Calculated properties

Compound, Space group, System, Functional, Remark, Result
hydroxylated (0001) surface of α-quartz SiO2 with 9.7 geminal silanol groups nm⁻², -, "etch step (*O)2SiF2 + HCl(g) → (*O)SiClF2 + *OH (HCl breaking the Si-O back bond), 1.44 nm² cell", ωB97M-V//r2SCAN+rVV10, not checked against measurements, "adsorption energy before reaction (negative if bound) -0.48 eV; reaction energy (from the separated reactants to the product) 0.71 eV; reaction energy (from the separated reactants to the product, at the best site found) 0.18 eV"
elementary step C2H2* + * → CHC* + H* on θ-CuAl2(001) with Al termination, -, -, RPBE//rev-vdW-DF2, not checked against measurements; the surface itself rearranges, reaction energy (each species adsorbed separately) 0.89 eV
"molecular O2 trapped interstitially in an amorphous In/Ga/Zn oxide, In:Ga:Zn = 5:1:3", -, mean over sites beside voids, HSE06 (relaxed in HSE06), "a learned potential made the glass; not checked against measurements, and a related check on crystals missed; the sites that gave a value needn't be typical", transition level below conduction band (0/-2) 0.33 eV
a-GaZnO (Ga:Zn = 1:1), -, nearest metal to an H on metal at interstitial H (charge -1), r2SCAN ΔSCF, not checked against measurements; a learned potential made the glass; some sites include a lasting rearrangement of the glass; most sites probably have a lower form, scatter (1σ) of the core-level Zn 2p binding-energy shift (over 6 sites where that is Zn) 0.33 eV
3C-SiC, F-43m, "Se on C's site, charge +1, 1 unpaired electron, no free-carrier scattering, 1e20 defects/cm³", HSE06 (partly with r2SCAN force constants) + T-matrix and Boltzmann transport, the same calculation in r2SCAN missed its lab check on dopants that give free carriers; the defect's scattering is probably a little low; leaves out scattering by the defect's spin or reorientation, mean phonon-defect scattering rate (2 THz) 0.52 ns⁻¹; mean phonon-defect scattering rate (3 THz) 4.2 ns⁻¹; mean phonon-defect scattering rate (4 THz) 35 ns⁻¹; mean phonon-defect scattering rate (6 THz) 240 ns⁻¹; mean phonon-defect scattering rate (8 THz) 98 ns⁻¹; mean phonon-defect scattering rate (12 THz) 99 ns⁻¹
HfO2 (hafnium oxide), P2_1/c, "baddeleyite structure, axes a < b < c, β = 100°, in shear on (110) along [001], other stresses relaxed", r2SCAN meta-GGA, not checked against measurements; the crystal gives way abruptly, engineering shear strain at the peak stress 13.6 %
short-circuited metal-ferroelectric-metal capacitor of P4mm KNbO3(001) with LaO-terminated LaNiO3(001) as the metal, -, "17 cation planes thick, ending in NbO2, cubic perovskite LaNiO3 strained to fit the film, abrupt single-domain model", LDA on r2SCAN+rVV10 geometries, "not checked against measurements; sensitive to the k-mesh; carriers spilled into the film in r2SCAN+rVV10, so barriers and fields reflect a pinned band edge, not the interface; rough, as the potential in the film isn't linear", out-of-plane electric field in the film (negative if it opposes the polarization) -0.1 MV/cm
the gas-phase ligand exchange MoO2I2 + BH3 → MoH(O)2I + BH2I, -, -, ωB97X-D3(BJ), -, Mo-H distance (new bond in the first product) 1.70 Å; Mo-H Mayer bond order (new bond in the first product) 0.93; Hirshfeld charge on the Mo in the first product 0.79 e; B-I distance (new bond in the second product) 2.10 Å; B-I Mayer bond order (new bond in the second product) 1.36; Hirshfeld charge on the B in the second product 0.12 e
gaseous SnCl4(OH2), -, name: aquatetrachlorotin, ωB97M-V without VV10//ωB97X-D3(BJ), -, dipole moment 4.06 D
HfN, Fm-3m, "Si migration by the vacancy mechanism, on N's site, paired with a vacancy of N", HSE06 on r2SCAN geometries, not checked against measurements; a hybrid on so coarse a k-mesh is unreliable in a metal; activation energies built on it missed their lab check, migration barrier (in all three dimensions) 3.60 eV; top of the highest hop in which the guest moves (above the lowest guest-vacancy pair) 3.60 eV
Si3H8/CoSi(100) with mixed Co/Si termination, -, -, RPBE//rev-vdW-DF2, "the same calculation in rev-vdW-DF2 missed its lab check; an adsorbate has partly split; some starts fell apart, so it may be short-lived", adsorption energy (negative if bound) -2.10 eV; formation energy (against SiH4(g) and H2(g)) -1.90 eV
a-InGaO (In:Ga = 3:1), -, "O atom (neighbours In at 2.09 Å (which has 6 O), In at 2.09 Å (6 O), In at 2.19 Å (6 O); 2.58 Å from the defect) at interstitial H (charge -1; as H on metal; nearest metals Ga at 1.5 Å, In at 2.3 Å, In at 2.5 Å, In at 3.3 Å and Ga at 3.4 Å)", HSE06 on r2SCAN geometries, such values missed their lab check; a learned potential made the glass; usually not the lowest form at this charge; includes a lasting rearrangement of the glass, quadrupole coupling C_Q of ¹⁷O 4.01 MHz; field-gradient asymmetry η 0.15
"Cu2O(100) surface bearing 5.6 bridging OH groups per nm², representing the native oxide of copper", -, "tetrakis(ethylmethylamido)hafnium adsorbed, 1.43 nm² cell", transition-state theory on HSE06-D3(BJ)//r2SCAN+rVV10, not checked against measurements, Arrhenius activation energy of molecular desorption (250 °C) 1.53 eV; log10 of the rate constant of molecular desorption in s⁻¹ (150 °C) 3.5; log10 of the rate constant of molecular desorption in s⁻¹ (250 °C) 7.0; log10 of the rate constant of molecular desorption in s⁻¹ (350 °C) 9.3; log10 of the rate constant of molecular desorption in s⁻¹ (450 °C) 11.0
gaseous SiFBr2I, -, name: dibromofluoroiodosilane, ωB97M-V//ωB97X-D3(BJ), -, Si 3s share of the extra electron's orbital in the relaxed anion 28 %; I 5p share of the extra electron's orbital in the relaxed anion 26 %; Br 4p share of the extra electron's orbital in the relaxed anion 24 %; Si 3p share of the extra electron's orbital in the relaxed anion 15 %; root-mean-square radius of the extra electron's orbital in the relaxed anion 2.5 Å
gaseous RuO(OH)2, -, name: dihydroxooxoruthenium, B2GP-PLYP-D3(BJ)//ωB97X-D3(BJ), not checked against measurements; a ground state's spin is unsure; spin-contaminated, vertical ionization energy 10.09 eV; adiabatic ionization energy 9.36 eV
CuAu-type In0.5Ga0.5As, -, "H–C defect pair (H_i–C_As), In and Ga in alternate (001) planes (the real alloy is mostly random), charge 0, atom: C with 1 H at 1.11 Å, 1 Ga at 2.00 Å and 2 In at 2.22 to 2.23 Å, part of the defect", PBEsol ΔSCF on r2SCAN geometries, such values missed their lab check; one k-point can split like atoms by about 0.3 eV, core-level C 1s binding-energy shift (relative to C on As's site at charge -1) 0.03 eV
Cl⁻ + Sn(NH2)2⁺ ion-pair channel of gas-phase SnCl(NH2)2 under electron impact, -, -, CCSD(T)//ωB97X-D3(BJ), not checked against measurements, thermochemical threshold energy at 0 K 7.01 eV
hydrogen-terminated germanium (111) with one Ge-H bond per top-layer atom, -, "etch step (*Ge)3GeF + HF(g) → (*Ge)2GeF2 + *GeH (HF breaking the Ge-Ge back bond), 1.25 nm² cell", r2SCAN+rVV10, -, length of the new Ge-F bond in the product 1.76 Å; length of the new Ge-H bond in the product 1.54 Å
Pt_2 on TiN(111) whose next N layer is fully replaced by NH, -, "lowest form found, unreacted with the surface", r2SCAN+rVV10, this method missed its lab check; rests on an intact structure that is metastable against reacting with the surface; an idealized termination, binding energy per atom against isolated adatoms (positive if bound) 0.81 eV; energy to detach one atom as an isolated adatom 1.62 eV; energy per atom relative to the bulk metal 3.10 eV; binding energy per atom against free atoms (positive if bound) 3.01 eV
amorphous Si3N4 with 4.3 NH2 and 4.3 NH per nm², -, "N atom (bonded to 2 C and Hf, and to Si of the surface) of intact adsorbed Hf(NMe2)4, coverage 0.86 per nm²", HSE06 ΔSCF on r2SCAN+rVV10 geometries, "its lab check passed, but had no case like this; one small patch, and a learned potential made the glass; the surface is metastable, as it has a lower form; a bond of the surface opens", "core-level N 1s binding energy (from the vacuum level of the adsorbate-free surface, calibrated to one measured line) 403.67 eV; core-level N 1s binding-energy shift (relative to the substrate's own line) 2.60 eV"
"Si0.5Ge0.5(100)-(2×1), with one H on each dimer atom", -, "inhibitor layer of (dimethylamino)trimethylsilane (bound by SiMe3(NMe2) + H* → SiC3H9* + C2H7N), 1.22 nm² cell", HSE06-D3(BJ)//r2SCAN+rVV10, r2SCAN+rVV10 missed its lab check on layers' densities and losses; this layer may not form, reaction energy per added molecule (from 0 to 0.8 per nm²) -0.33 eV; reaction energy per added molecule (from 0.8 to 1.6 per nm²) -0.38 eV; reaction energy per added molecule (from 1.6 to 2.4 per nm²) 0.09 eV; reaction energy per added molecule (from 2.4 to 3.3 per nm²) 0.30 eV
subsurface interstitial O under the Al-terminated γ-TiAl(110) surface, -, "indices of the four-atom cell, the most weakly bound atom of an adsorbed layer of 4.4 O atoms/nm² (3 per cell), with the others left on the surface, most stable site 2.15 to 5 Å deep", BEEF-vdW on rescaled rev-vdW-DF2 geometries, the same calculation in rev-vdW-DF2 missed its lab check on pure metals, energy relative to O on the surface 0.85 eV
CCHCCHCO(a) → CHCCHC(a) + CO(a) on the ruthenium (0001) surface, -, -, harmonic transition-state theory on r2SCAN+rVV10//rev-vdW-DF2, the same calculation in rev-vdW-DF2 missed its lab check on barriers, "log10 of the forward rate constant in s⁻¹ (200 °C) 3.4; log10 of the forward rate constant in s⁻¹ (300 °C) 5.3; log10 of the forward rate constant in s⁻¹ (400 °C) 6.6; log10 of the backward rate constant in s⁻¹ (300 °C, per site at unit coverages) -0.5"
"substrate-free ZrO2 film with a thickness of 6 cation layers, cut parallel to the (001) plane of the polar Pca21 crystal", -, "polar axis c, 1×2 cell, with 2 × (OH⁻ added on the positive face and H⁺ added on the negative face), doped with 2 N for O and 1 O vacancy per 53 Å² cell, dopants in the outermost cation layer at the polarization's negative face", LDA on r2SCAN+rVV10 geometries, not checked against measurements; sensitive to the arrangement of H, change on doping in the vacuum-level step (polarization's positive face minus polarization's negative face) -1.06 eV
Cu (copper), Fm-3m, "substitutional W-P pair (both on Cu sites), 108-site supercell, 2.44 Å apart, on lattice sites 2.53 Å apart, sharing 4 host neighbours", r2SCAN meta-GGA, -, shortest P-Cu distance 2.49 Å; displacement of P off the lattice site 0.03 Å
Cl⁻ + GeClI⁺ ion-pair channel of gas-phase GeCl2I under electron impact, -, -, PBE0-D3(BJ)//ωB97X-D3(BJ), not checked against measurements, thermochemical threshold energy at 0 K 8.00 eV
the reactant complex of the gas-phase reaction CH3CH2OH + Si(O)(OSiH3)2 → Si(OH)(OSiH3)2(OCH2CH3), -, "singlet; second reactant: a molecular model of a silanone, which is an Si=O; surface modeled: silica", ωB97X-D3(BJ), -, H-O distance (bond that the reaction breaks) 0.97 Å; H-O Mayer bond order (bond that the reaction breaks) 0.90; H-O distance (bond that the reaction forms) 2.37 Å; H-O Mayer bond order (bond that the reaction forms) 0.03; Si-O distance (bond that the reaction forms) 1.88 Å; Si-O Mayer bond order (bond that the reaction forms) 0.61
clean 2×1-reconstructed Si(001) surface containing rebonded SB steps, -, "reaction PH3(g) → PH2* + H* (dissociative adsorption) at the two atoms of the upper terrace's last dimer (bare Si and bare Si), 4.73 nm² cell", HSE06-D3(BJ)//r2SCAN+rVV10, "not checked against measurements; a bare dimer is flat rather than buckled in some state; the steps were kept buckled, though a level form with spins is lower in some methods", adsorption energy before reaction (negative if bound) -1.41 eV
amorphous Ga2O3, -, "Ga atom (with a share of the trapped electrons; neighbours O at 1.89, 1.89 and 1.92 Å; nearest metal Ga at 2.44 Å; 2.37 Å from the defect) at interstitial H (charge -1; as a hydroxyl; nearest metals Ga at 2.4 Å, Ga at 2.5 Å, Ga at 2.5 Å, Ga at 2.6 Å and Ga at 2.7 Å)", HSE06 on r2SCAN geometries, "such values missed their lab check; a learned potential made the glass; metals trap two of the electrons, and in HSE06 such forms are almost never as stable as charge +1; includes a lasting rearrangement of the glass", quadrupole coupling C_Q of ⁷¹Ga -33.4 MHz; field-gradient asymmetry η 0.30
acac adsorbed on Rh(111), -, acac: acetylacetonate, optB88-vdW//rev-vdW-DF2, the same calculation in rev-vdW-DF2 missed its lab check, "formation energy (against CH4(g), H2O(g) and H2(g)) 4.01 eV"
(111)-oriented Al3Sc with Al(CH3CH(CH2)CH3)3Br adsorbed on its Al/Sc-terminated surface, -, -, r2SCAN+rVV10//rev-vdW-DF2, the same calculation in rev-vdW-DF2 missed its lab check, "formation energy (against Al(s), HBr(g), CH4(g) and H2(g)) 5.62 eV"
amorphous In-Zn oxide (In:Zn = 1:5), -, "O atom (neighbours Zn at 1.99 Å (which has 4 O), Zn at 2.03 Å (4 O), Zn at 2.06 Å (3 O), Zn at 2.15 Å (4 O), Zn at 2.41 Å (4 O); 3.36 Å from the defect) at an O vacancy holding one H (charge +1; as H on metal; the missing O was bonded to 4 Zn; nearest metals Zn at 2.0 Å, Zn at 2.1 Å, Zn at 2.2 Å, Zn at 2.6 Å and Zn at 3.6 Å)", LAK ΔSCF on r2SCAN geometries, "not checked against measurements; a learned potential made the glass; includes a lasting rearrangement of the glass; without the cell's charged background, about 0.2 eV higher per unit of positive charge", core-level O 1s binding-energy shift (relative to its element's mean in the defect-free film) 0.15 eV